According to r2SCAN+rVV10, the reaction O-Ge(OEt)3* + NH3 → O-Ge(NH2)(OEt)2* + EtOH (co-reactant's ligand exchange; following O-H* + Ge(OEt)4 → O-Ge(OEt)3* + EtOH; the grafted Ge is bonded to one O of the surface) on low-cristobalite SiO2(101) carrying 4.9 single (Q³) SiOH groups per 100 Å² (1.63 nm² supercell) has a zero-point correction to the barrier height measured from the adsorbed reactants of -0.05 eV, a ΔE_ZPE of the TS, referenced to infinitely separated reactants of 0.06 eV, a ΔZPE of adsorption prior to reaction of 0.11 eV and a vibrational zero-point energy of the separated products relative to the separated reactants of 0.03 eV.